{"formula": "Ce₂Cu₂Mg", "sg": "P4/mbm, tetragonal", "xc": "r²SCAN", "net magnetic moment μ [μB per atom]": 0.45}
{"formula": "Ag₃LiO₆Ru₂(010) surface", "sg": "C2/m, monoclinic", "case": "t_film = 8.9 Å", "xc": "r²SCAN", "net magnetic moment μ [μB per atom]": 0.22}
{"formula": "ordered Mg₀.₅Zn₀.₅VO₃", "sg": "Amm2, orthorhombic", "xc": "DFT-LDA", "net magnetic moment μ [μB per atom]": 0.20}
{"formula": "CoNi₃Si₄Y₂", "sg": "P-4m2, tetragonal", "xc": "r²SCAN", "net magnetic moment μ [μB per atom]": 0.10}
{"formula": "CuNi₂", "sg": "I4₁/amd, tetragonal", "xc": "GGA-PBEsol", "net magnetic moment μ [μB per atom]": 0.29}
{"formula": "double perovskite Ca₂NiO₆W(010) surface", "case": "t_film = 11.0 Å", "xc": "r²SCAN+rVV10", "net magnetic moment μ [μB per atom]": 0.20}
{"formula": "F₆MnNaRb₂(100) surface", "sg": "I4/mmm, tetragonal", "case": "t_film = 8.8 Å", "xc": "r²SCAN", "net magnetic moment μ [μB per atom]": 0.40}
{"formula": "Al₂C₂MnMo₃", "sg": "Cm, monoclinic", "xc": "r²SCAN", "net magnetic moment μ [μB per atom]": 0.27}